crystal; case; functional; remark; ΔEB(O 1s) with respect to the pristine-film O average [eV]
amorphous-phase InGaZnO4; "O atom (neighbours Ga at 1.84 Å (which has 4 O), Ga at 1.88 Å (4 O), In at 2.29 Å (6 O), Zn at 2.39 Å (5 O); 3.27 Å from the defect) at interstitial H (charge -1; as H on metal; nearest metals Ga at 1.5 Å, Zn at 2.3 Å, Ga at 2.5 Å, Ga at 2.9 Å and Zn at 3.0 Å)"; LAK ΔSCF on r2SCAN geometries; "not checked against measurements; a learned potential made the glass; the structure isn't a minimum in HSE06; usually not the lowest form at this charge; without the cell's charged background, about 0.2 eV higher per unit of positive charge"; 0.25